Simulation summary

## Pd5HgP (space group P4/mmm), Au substituting for Hg, 1 in 4
DFT (LDA) results
density of states within about 0.4 eV of the Fermi level: 0.458 states/eV per atom

## Sc4Ru3Pd (space group P4/mmm), Ag substituting for Pd, 1 in 4
DFT-PBEsol results
density of states within about 0.4 eV of the Fermi level: 0.539 states/eV per atom

## URe2 (space group P6_3/mmc)
mBEEF results
computed band gap: 0.00 eV

## inverse Heusler Mn2CoGe (space group F-43m), Zn_Co defect, 12.5% Zn-doped
TM results
remark: doubtful
density of states within about 0.4 eV of the Fermi level: 0.633 states/eV per atom
spin polarisation near the Fermi level: 71.93 %
net spin moment of the cell: 23 μB
largest spin moment on one atom: 2.800 μB

## TaW2Mo (space group F-43m), V_Ta^{0} defect, periodic cell with 32 atoms
DFT-HSE06 results
density of states within about 0.4 eV of the Fermi level: 0.466 states/eV per atom

## Cu2GeSTe2 (space group Imm2), (100) surface, 8.3 Å film
DFT-r2SCAN results
work function: 5.19 eV

## SrMg3Ag2 (space group P6/mmm), N_i^{0} defect, pure-element reservoirs, 36-atom supercell
r2SCAN+SOC results
remark: doubtful: it includes the strain energy of another functional's geometry
defect formation energy: -0.86 eV

## In7GaP7Sb (space group Cm), neutral In vacancy (site 5 of 7), 32-atom cell
DFT-PBEsol results
remark: doubtful: the moment doesn't fit the electron count, so bands are partly filled on this k-mesh
net spin moment of the cell: 0.594 μB
largest spin moment on one atom: 0.099 μB

## HgGeTe (space group P3m1), neutral Ge vacancy, 27-atom cell
DFT-PBEsol results
density of states within about 0.4 eV of the Fermi level: 0.310 states/eV per atom

## hexagonal gallium telluride, Au_Ga defect, 1/16 substitution
r2SCAN+D3(BJ) results
lattice constant a: 4.108 Å
lattice constant c: 16.63 Å
mean distance from the doped site to its 4 nearest neighbours: 2.602 Å
change in volume per atom: -0.339 %

## LaCuO3 (space group R-3c), Br substituting for Cu, 1 in 8
DFT-r2SCAN results
density of states within about 0.4 eV of the Fermi level: 0.198 states/eV per atom

## BaAuIn3 (space group I4mm)
DFT-r2SCAN results
density of states within about 0.4 eV of the Fermi level: 0.395 states/eV per atom

## HfFe4Al (space group F-43m), neutral Hf vacancy, 24-atom cell
DFT-PBEsol results
density of states within about 0.4 eV of the Fermi level: 0.887 states/eV per atom
spin polarisation near the Fermi level: -0.60 %
net spin moment of the cell: 24.39 μB
largest spin moment on one atom: 1.667 μB

## Ag8In3 (space group C2/m)
DFT (LDA) results
remark: doubtful: it includes the strain energy of another functional's geometry
energy of formation: -0.04 eV/atom

## cubic diamond (carbon), (111) surface plane, H-terminated 10.3 Å slab
DFT-HSE06 results
computed smallest direct gap: 3.444 eV
experiment: bulk C (diamond, Fd-3m): smallest direct gap = 7.12 eV (single crystal, 133 K, reflectance)

## Y2Cu2O5 (space group Pnma)
r2SCAN+D3(BJ)-ATM results
computed widest gap near the Fermi level: 2.516 eV
computed gap between filled and empty levels: 0.087 eV

## Hf2Zr2TaS10 (space group P-3m1), V_S^{0} defect (site 1 of 5), pure-element reservoirs, 45-atom supercell
rVV10 results
defect formation energy: 3.59 eV

## Ti3Ta2Nb2N7 (space group Cm), V_Ti^{0} defect (site 1 of 3), periodic cell with 42 atoms
DFT-r2SCAN results
mean outward shift of the defect site's first shell of neighbours: 0.149 Å
largest shift of a host atom: 0.186 Å

## NaPoSe2(110) surface (space group I4_1/amd), 8.4 Å slab
PET-MAD-S 1.6 (machine-learned potential) results
surface energy: 0.45 J/m2

## Sr2Ir3Rh (space group R-3m)
DFT-r2SCAN results
lattice constant a: 5.384 Å
lattice constant c: 13.61 Å

## Au5AgSi (space group P4/mmm), Ag_i^{0} defect, pure-element reservoirs, 28-atom supercell
DFT-PBEsol results
remark: doubtful
defect formation energy: 0.74 eV

## SrCuGe (space group P63/mmc)
DFT-HSE06 results
remark: doubtful: it includes the strain energy of another functional's geometry
energy of formation: -0.41 eV/atom

## rutile GeO2 (space group P42/mnm), Au substituting for Ge, 1 in 8
DFT-HSE06 results
computed gap between filled and empty levels: 0.000 eV

## LuBiO4(010) surface (space group P2/c), 10.8 Å slab
DFT-PBEsol results
remark: doubtful: the cells may differ in a second way, such as a distortion that only some of them made, so their differences needn't come from the stated change
electron affinity: 6.28 eV